With r²SCAN, we obtain for the point defect Re_Al in rhombohedral LaAlO₃ a d_NN(Re–O) at q = -2 of 2.10 angstrom and an off-centre displacement of the Re atom at charge -2 of 0.01 angstrom.

With HSE, we obtain for the point defect Re_Nb in B-Nb₂O₅ [No. 15] (remark: this charge state isn't settled) a d_NN(Re–O) at q = +2 of 1.71 angstrom, an off-centre displacement of the Re atom at charge +2 of 0.10 angstrom, a d_NN(Re–O) at q = +1 of 1.71 angstrom, an off-centre displacement of the Re atom at charge +1 of 0.11 angstrom, a d_NN(Re–O) at q = 0 of 1.78 angstrom and an off-centre displacement of the Re atom at charge 0 of 0.14 angstrom.

Calculations on the point defect Re_Hf in monoclinic HfO₂ with HSE yield a d_NN(Re–O) at q = -5 of 2.08 angstrom and an off-centre displacement of the Re atom at charge -5 of 0.61 angstrom.

With HSE, we obtain for the point defect Re_Hf in ordered Hf₀.₅Zr₀.₅O₂ [No. 4] (chemically ordered alloy) a d_NN(Re–O) at q = -5 of 2.03 angstrom and an off-centre displacement of the Re atom at charge -5 of 0.97 angstrom.